tetragonal InMn2AgTe4 (I-42m, #121), neutral Te vacancy (V_Te), under tellurium-rich conditions by r²SCAN+rVV10 → unrelaxed formation energy 3.82 eV, change of net moment 0.0 μB
mu-Fe7Mo6, neutral Mo vacancy (V_Mo), 6c site (0, 0, 0.45), under Mo-rich conditions by r²SCAN → unrelaxed formation energy 2.61 eV, change of net moment 2.2 μB
hexagonal InAgTh (P63/mmc, #194), neutral Th vacancy (V_Th), under thorium-rich conditions by r²SCAN → unrelaxed formation energy 2.16 eV
orthorhombic SnPd, neutral Sn vacancy (V_Sn), under tin-rich conditions by r²SCAN → unrelaxed formation energy 2.11 eV, change of net moment 0.0 μB
Ruddlesden–Popper TiPrNaO4, neutral Na vacancy (V_Na), under sodium-rich conditions by r²SCAN → unrelaxed formation energy 4.84 eV
orthorhombic CZGeS, neutral Zn vacancy (V_Zn), under zinc-rich conditions by r²SCAN → unrelaxed formation energy 2.37 eV, change of net moment 0.0 μB
Mn5Si3-type pentavanadium trisilicide, neutral vanadium vacancy (Vac_V), under V-rich growth conditions, lattice site 4d (1/3, 2/3, 0) by r²SCAN → unrelaxed formation energy 2.70 eV, change of net moment 0.5 μB
monoclinic Mg3TeSe2 (Cc, #9), neutral Te vacancy (V_Te), under tellurium-rich conditions by r²SCAN+rVV10 → unrelaxed formation energy 4.48 eV, change of net moment 0.0 μB
alpha-trimagnesium dibismuthide, neutral Bi vacancy (V_Bi), under bismuth-rich conditions by r²SCAN+rVV10 → unrelaxed formation energy 2.63 eV
orthorhombic TiCrAgS4 (I212121, #24), neutral S vacancy (V_S), Wyckoff 8d, x = 0.0, y = 0.48, z = 0.51, sulfur-rich growth by r²SCAN → unrelaxed formation energy 3.46 eV, change of net moment 0.0 μB
tetragonal titanium trialuminide (I4/mmm, #139), neutral Ti vacancy (V_Ti), Wyckoff position 4e at (0, 0, 0.06), Ti-rich limit by r²SCAN → unrelaxed formation energy 2.50 eV, change of net moment 0.0 μB
wurtzite BP (P63mc), neutral B vacancy, B-rich by r²SCAN → unrelaxed formation energy 4.46 eV